- Mn-for-Si substitutional defect at the coincidence heterointerface between C54 TiSi₂(001) and N-terminated wurtzite AlN(0001̄), most stable site, one solute atom per 0.79 nm², matched at 4:9 surface cells, rotated by 0.1°, AlN strained by 2.5% and 1.9%, with a the shortest axis and c the longest: r2SCAN meta-GGA (remark: an idealized interface, with no sites tried inside the AlN) nearest Si neighbor distance of the Mn solute 2.53 Å, nearest Ti neighbor distance of the Mn solute 2.75 Å, Bader charge of the manganese solute 0.46 e, Hirshfeld magnetic moment on the Mn solute atom 3.44 Bohr magnetons, volume of the Voronoi polyhedron around the Mn solute 15.9 Å³